{"formula": "Nb2CrSi2", "sg": "P4/mbm, tetragonal", "xc": "r2SCAN", "CIELAB lightness": 77, "a* (CIELAB colour)": 1, "b* value": 2, "C*ab": 2}
{"formula": "Cr2Se3", "sg": "P-31c, trigonal", "xc": "r2SCAN", "B0 [GPa]": 62}
{"formula": "C16H18N2Zn", "sg": "P-1", "xc": "r²SCAN+rVV10", "hole effective mass along a direction 3° from [10−1] [m₀]": 4.1, "hole effective mass along a direction 26° from [111] [m₀]": 25}
{"formula": "ZrSn(PO4)2", "sg": "C2/m, monoclinic", "xc": "r²SCAN with spin–orbit coupling", "r2SCAN+SOC band gap [eV]": 3.98}
{"formula": "FeSb2F12", "sg": "P-1, triclinic", "xc": "r²SCAN+U+rVV10", "bulk modulus divided by modulus of rigidity": 1.80, "speed of sound (longitudinal) [km/s]": 3.23, "shear sound velocity [km/s]": 1.83, "vm [km/s]": 2.03, "characteristic Debye temperature Θ [K]": 257, "minimum phonon thermal conductivity [W/(m·K)]": 0.69}
{"formula": "LaCu3Co4O12", "sg": "Im-3, cubic", "xc": "r²SCAN+U shifted to the HSE06 gap", "direct-transition absorption coefficient α(589 nm) [per μm]": 0.00, "ideal solar cell efficiency η (thickness L = 0.5 μm, direct absorption) [%]": 17.7}
{"formula": "Sr2La3Si7", "sg": "P-62m", "xc": "r2SCAN", "La quadrupolar coupling magnitude [MHz]": 14.4, "highest NQR transition frequency for La [MHz]": 3.07}
{"formula": "La2RuZn16", "sg": "R3m, rhombohedral", "xc": "r2SCAN", "La 5d PDOS per atom integrated over occupied states": 3.2, "EF-referenced center of mass of the occupied La 5d partial DOS [eV]": -2.04, "La 4f PDOS per atom integrated over occupied states": 0.2, "EF-referenced center of mass of the occupied La 4f partial DOS [eV]": -1.49, "Ru 4d PDOS per atom integrated over occupied states": 8.0, "EF-referenced center of mass of the occupied Ru 4d partial DOS [eV]": -1.70}
{"formula": "CePtSn", "sg": "Pnma, orthorhombic", "xc": "r2SCAN", "Fermi-level DOS projected onto Ce 5d orbitals (per eV per Ce atom)": 0.58, "Fermi-level DOS projected onto Ce 4f orbitals (per eV per Ce atom)": 0.88, "Fermi-level DOS projected onto Pt 5d orbitals (per eV per Pt atom)": 0.21, "Fermi-level DOS projected onto Sn 5s orbitals (per eV per Sn atom)": 0.025, "Fermi-level DOS projected onto Sn 5p orbitals (per eV per Sn atom)": 0.51}
{"formula": "NiCoFeF6", "sg": "P4_2nm, tetragonal", "xc": "r²SCAN+U", "∂Eg/∂p [meV/GPa]": -7.0, "calculated bandgap volume deformation potential αV [eV]": 0.82, "calculated dE_g^dir/d ln V [eV]": 0.82, "logarithmic volume derivative of the magnetic moment": 0.06, "bulk modulus [GPa]": 117}
{"formula": "LiPaTiS4", "sg": "Imma, orthorhombic", "xc": "r2SCAN", "μ_0M_s [T]": 0.15, "spin polarization at EF [%]": 100}
{"formula": "Au2RuF8", "sg": "P-1, triclinic", "xc": "r²SCAN+rVV10", "EFG Vzz (Ru) [×10²¹ V/m²]": 11.2, "quadrupole asymmetry parameter for ruthenium": 0.82, "Ru quadrupolar coupling magnitude [MHz]": 125, "highest NQR transition frequency for Ru [MHz]": 34.0}